Calculated properties

Calculations on B_Si–C_Si in 4H-SiC (space group P6₃mc) (4H polytype, charge 0, spin 1/2, on the quasi-cubic site of Si and the quasi-cubic site of Si, about C1 symmetry, nucleus: C with 4 C at 1.57 to 1.67 Å, part of the defect, 1.57 Å from the atom with the most spin) with r2SCAN on HSE06 geometries yield a net spin on the atom (in its Voronoi cell) of -0.012 electrons.
Calculations on a Lu_Hf center in monoclinic HfO₂ (space group P2₁/c) (charge 0, spin 1/2, about C1 symmetry, nucleus: Lu with 7 O at 2.14 to 2.33 Å, part of the defect, 2.25 Å from the atom with the most spin) with PBEsol on HSE06 geometries (remark: a lower, rearranged state exists) yield a net spin on the atom (in its Voronoi cell) of 0.011 electrons.